DFT results

HSE06 run on Hg3GeO4 (P1) finished: calculated lowest direct bandgap = 3.51 eV, calculated electronic band gap Eg with SOC included = 3.04 eV
RPBE run on (0001)-oriented Zr3Hf2N4 surface (P-3m1) (remark: on (0001), next to Zr) finished: RPBE activation energy for CO* dissociation = 0.92 eV, CO dissociation TS energy (RPBE) = -1.91 eV, dissociative chemisorption energy of CO with fragments on neighbouring sites at the RPBE level = -4.75 eV
r2SCAN run on Zr36Ge17BiN18 (P-6m2) finished: V/N = 16.0 Å3/atom
r²SCAN+rVV10 run on (10-14)-oriented HoNaTe2 surface (R-3m) (remark: about 1.8 eV less on a face of like energy; 4f levels left out) finished: semilocal electron affinity χ = E_vac − EC = 3.52 eV, ionization potential (semilocal DFT) = 4.97 eV